{"compound": "Al4Zr3O12", "space_group": "R-3, No. 148", "method": "SevenNet-l3i5 (machine-learned potential)", "elastic constant C44 [GPa]": 107.0, "highest zone-centre vibration of the computed cell [cm⁻¹]": 772.2, "Poisson's ratio (Hill average)": 0.295, "longitudinal speed of sound in a polycrystal [km/s]": 8.517, "transverse speed of sound in a polycrystal [km/s]": 4.594, "elastic Debye temperature [K]": 690.7}
{"compound": "NaLiMnI4", "space_group": "I-4, No. 82", "method": "PET-OMat-S (machine-learned potential)", "elastic constant C44 [GPa]": 2.86, "Poisson's ratio (Hill average)": 0.349, "longitudinal speed of sound in a polycrystal [km/s]": 1.607, "transverse speed of sound in a polycrystal [km/s]": 0.775, "elastic Debye temperature [K]": 74.14}
{"compound": "Sc2PdAu", "space_group": "P4/mmm", "method": "MACE-MPA-0 (machine-learned potential)", "elastic constant C44 [GPa]": 40.42, "Poisson's ratio (Hill average)": 0.329, "longitudinal speed of sound in a polycrystal [km/s]": 3.911, "transverse speed of sound in a polycrystal [km/s]": 1.976, "elastic Debye temperature [K]": 247.3}
{"compound": "CaAlAsO", "space_group": "P63mc, No. 186", "method": "SevenNet-l3i5 (machine-learned potential)", "elastic constant C44 [GPa]": 24.43, "Poisson's ratio (Hill average)": 0.286, "longitudinal speed of sound in a polycrystal [km/s]": 5.172, "transverse speed of sound in a polycrystal [km/s]": 2.832, "elastic Debye temperature [K]": 352.1}
{"compound": "Gd2Pd6In", "space_group": "P-3m1", "method": "MACE-MPA-0 (machine-learned potential)", "elastic constant C44 [GPa]": 9.71, "Poisson's ratio (Hill average)": 0.390, "longitudinal speed of sound in a polycrystal [km/s]": 3.528, "transverse speed of sound in a polycrystal [km/s]": 1.498, "elastic Debye temperature [K]": 187.2}
{"compound": "Ti3AuAl2", "space_group": "P4/mmm, No. 123", "method": "EAM (force field)", "elastic constant C44 [GPa]": 27.60, "Poisson's ratio (Hill average)": 0.358, "longitudinal speed of sound in a polycrystal [km/s]": 3.893, "transverse speed of sound in a polycrystal [km/s]": 1.829, "elastic Debye temperature [K]": 235.1}
{"compound": "CaZrV2O8", "space_group": "I-4m2, No. 119", "method": "r²SCAN", "elastic constant C44 [GPa]": 48.13, "Poisson's ratio (Hill average)": 0.328, "longitudinal speed of sound in a polycrystal [km/s]": 7.559, "transverse speed of sound in a polycrystal [km/s]": 3.824, "elastic Debye temperature [K]": 547.8}
{"compound": "Mo5Ir4Rh", "space_group": "P4/mmm, No. 123", "method": "PET-OMAD-S (machine-learned potential)", "elastic constant C44 [GPa]": 193.7, "Poisson's ratio (Hill average)": 0.265, "longitudinal speed of sound in a polycrystal [km/s]": 5.725, "transverse speed of sound in a polycrystal [km/s]": 3.236, "elastic Debye temperature [K]": 439.7}
{"compound": "Co4Zn", "space_group": "I4/m", "method": "MACE-MPA-0 (machine-learned potential)", "elastic constant C44 [GPa]": 105.3, "Poisson's ratio (Hill average)": 0.329, "longitudinal speed of sound in a polycrystal [km/s]": 5.457, "transverse speed of sound in a polycrystal [km/s]": 2.757, "elastic Debye temperature [K]": 407.6}
{"compound": "Fe2Al", "space_group": "P-3m1, No. 164", "method": "MEAM (force field)", "elastic constant C44 [GPa]": 45.20, "Poisson's ratio (Hill average)": 0.311, "longitudinal speed of sound in a polycrystal [km/s]": 5.865, "transverse speed of sound in a polycrystal [km/s]": 3.073, "elastic Debye temperature [K]": 442.5}
{"compound": "Sc3GeN", "space_group": "P4/mbm, No. 127", "method": "PET-MAD-S 1.6 (machine-learned potential)", "elastic constant C44 [GPa]": 58.16, "Poisson's ratio (Hill average)": 0.269, "longitudinal speed of sound in a polycrystal [km/s]": 6.614, "transverse speed of sound in a polycrystal [km/s]": 3.716, "elastic Debye temperature [K]": 485.0}
{"compound": "V2CoNi2Si4", "space_group": "P3m1, No. 156", "method": "MACE-MPA-0 (machine-learned potential)", "elastic constant C44 [GPa]": 65.35, "Poisson's ratio (Hill average)": 0.340, "longitudinal speed of sound in a polycrystal [km/s]": 6.532, "transverse speed of sound in a polycrystal [km/s]": 3.216, "elastic Debye temperature [K]": 449.8}